With mBEEF, we obtain for AsB4BiPSb in #6 (remark: doubtful: it includes the strain energy of another functional's geometry) a mixing energy relative to B4PAsSb2 and B4PAsBi2 in the R3m structure of 2.347 meV/atom.